{"compound": "4H-SiC", "space_group": "P63mc", "system": "Ca on Si's site, 4H polytype, quasi-cubic (k) Si site, charge +1, 3 unpaired electrons, no free-carrier scattering, 1e20 defects/cm³", "method": "r²SCAN + T-matrix and Boltzmann transport", "remark": "this method missed its lab check on dopants that give free carriers; the defect's scattering is probably a little low; leaves out scattering by the defect's spin or reorientation", "mean defect-induced phonon scattering rate at 2 THz [ns⁻¹]": 1.5, "mean defect-induced phonon scattering rate at 3 THz [ns⁻¹]": 17, "mean defect-induced phonon scattering rate at 4 THz [ns⁻¹]": 390, "mean defect-induced phonon scattering rate at 6 THz [ns⁻¹]": 89, "mean defect-induced phonon scattering rate at 8 THz [ns⁻¹]": 95, "mean defect-induced phonon scattering rate at 12 THz [ns⁻¹]": 110}